{"formula": "a shorted capacitor of wurtzite Al0.67Sc0.33N (0001) between Mo(110) electrodes", "case": "8 cation planes thick, ordered alloy with zigzag chains of the rarer cation, bcc Mo strained to fit the film, abrupt single-domain model, with 1/3 N added for each outermost cation at its top interface, polarized away from the top interface", "xc": "r2SCAN+rVV10", "remark": "not checked against measurements; an electrode reconstructed", "out-of-plane polarization in the film's middle as a share of the bulk's [%]": 102}
{"formula": "interstitial O in amorphous Ga-Zn oxide (Ga:Zn = 1:5)", "xc": "DD-PBE0", "remark": "a learned potential made the glass; not checked against measurements; it may sooner change its charge at some sites; a lower hop is often missed", "standard deviation over sites of the lowest single-hop barrier (charge -2, the spare oxide ion moves on) [eV]": 0.28}
{"formula": "NbAl₃", "sg": "I4/mmm, no. 139", "case": "substitutional indium impurity at the aluminum site, lowest-energy inequivalent site", "xc": "optB86b-vdW on r2SCAN geometries", "remark": "not checked against measurements", "solution energy (against bulk In and bulk Al) [eV]": 0.96}
{"formula": "cubic GaP", "case": "substitutional rhodium impurity at the gallium site, total magnetic moment 0 μB for q = +2 and 1 μB for q = +1", "xc": "DD-r2SCAN", "remark": "such values missed their lab check", "vertical emission energy if radiative (electron capture at charge +2) [eV]": 2.04, "vertical photoionization energy (hole release from charge +2) [eV]": 0.31}
{"formula": "amorphous In-Ga-Zn oxide (In:Ga:Zn = 1:4:1)", "case": "O atom (bonded to 1 In, 2 Ga and 1 Zn; 2.90 Å from the defect) at an O vacancy holding one H (charge +1; as H on metal; the missing O was bonded to 1 In, 1 Ga and 1 Zn; nearest metals Ga at 1.9 Å, In at 2.2 Å, Zn at 2.2 Å, Ga at 3.4 Å and Ga at 3.6 Å)", "xc": "r2SCAN", "remark": "such values missed their lab check; a learned potential made the glass", "quadrupole coupling C_Q of ¹⁷O [MHz]": 3.75, "field-gradient asymmetry η": 0.66}
{"formula": "zinc-blende GaAs", "sg": "F-43m, no. 216", "case": "substitutional nitrogen impurity at the arsenic site adjacent to a substitutional tin impurity at the gallium site, charge -1, C3v symmetry, local vibrational mode: the only one, 2-fold degenerate", "xc": "r2SCAN", "isotope shift of the harmonic wavenumber (¹⁵N in place of ¹⁴N at the defect's N) [cm-1]": -18.7}
{"formula": "adsorption of HCOOH on bare hexagonal La₂O₃(0001)", "case": "associative (non-dissociative) adsorption at 0.83 nm⁻²", "xc": "r2SCAN+rVV10", "remark": "at best metastable, as a reacted form is lower in r2SCAN+rVV10; a bond of the surface opens", "shortest bond from adsorbate O to surface La [Å]": 2.48, "shortest bond from adsorbate C to surface O [Å]": 1.34, "largest change in C-O bond length on adsorption [Å]": 0.237, "largest change in O-H bond length on adsorption [Å]": -0.008, "largest change in C-H bond length on adsorption [Å]": 0.006}
{"formula": "decomposition of CH₂CHNH₂* into CHCHNH₂* and H* over Ni/Si-terminated NiSi(010) (lattice constants ordered b < a < c)", "xc": "optB88-vdW//rev-vdW-DF2", "remark": "not checked against measurements", "reaction energy (each species adsorbed separately) [eV]": 0.60}
{"formula": "amorphous In-Ga-Zn oxide (In:Ga:Zn = 2:1:2)", "case": "O atom (neighbours Ga at 1.85 Å (which has 4 O), Zn at 2.04 Å (4 O), In at 2.07 Å (5 O); 1.38 Å from the defect) at an O vacancy (charge +2; the missing O was bonded to 2 In and 1 Ga; nearest metals Ga at 2.0 Å, In at 2.4 Å, In at 2.4 Å, Zn at 3.1 Å and Ga at 3.3 Å), 1 eV broadening, energy scale calibrated to ZnO's measured peak", "xc": "LAK with a full core hole on r2SCAN geometries", "remark": "such values missed their lab check; a learned potential made the glass", "onset of the O K-edge absorption (where the cross-section reaches 0.25 Mb) [eV]": 531.55, "centroid of the O K-edge absorption (over 528 to 548 eV) [eV]": 538.47, "peak energy of the O K-edge absorption (1st of 4 peaks) [eV]": 534.2, "peak energy of the O K-edge absorption (2nd of 4 peaks) [eV]": 537.1, "peak energy of the O K-edge absorption (3rd of 4 peaks) [eV]": 540.3, "peak energy of the O K-edge absorption (4th of 4 peaks) [eV]": 542.5}
{"formula": "non-crystalline In–Ga–Zn oxide with [In]:[Ga]:[Zn] = 1:1:2", "case": "O atom (bonded to 1 In and 2 Zn; 2.82 Å from the defect) at an O vacancy with one H 3.1 Å away (charge -1; as H on metal; the missing O was bonded to 1 In, 1 Ga and 2 Zn; the metals nearest to the vacant site are In at 1.7 Å, In at 2.1 Å, Zn at 2.2 Å, Ga at 2.7 Å and Zn at 3.2 Å)", "xc": "LAK on r2SCAN geometries", "remark": "such values missed their lab check; a learned potential made the glass; metals trap two of the electrons, and in HSE06 such forms are almost never as stable as charge +1; includes a lasting rearrangement of the glass", "quadrupole coupling C_Q of ¹⁷O [MHz]": 3.84}
{"formula": "fifth transition state in the aqueous cleavage of the Si-O bond of SiF3-OZr(OH)3 (a cluster model of a silicate of Zr) by water", "case": "3 further explicit waters, in pure water, associative path; at this point: Si-O breaks", "xc": "ωB97M-V/SMD//B3LYP-D4", "Si-O Wiberg bond order (bond to the leaving group)": 0.09, "intrinsic atomic orbital charge on the central Si [e]": 1.99, "intrinsic atomic orbital charge on the leaving O [e]": -0.82}
{"formula": "O vacancy close to the o-HfO₂(100)/a-Al₂O₃ heterointerface", "case": "layer: amorphous Al₂O₃, distance from interface 1: 4.2 Å, bonded atoms: 3 Al", "xc": "r2SCAN", "remark": "one site in one model; a metastable level in HSE06; not converged with the cell's size; a lower structure may be missing; the same calculation in HSE06 missed its lab check", "transition level above valence band of orthorhombic HfO2 (+2/+1) [eV]": 3.15}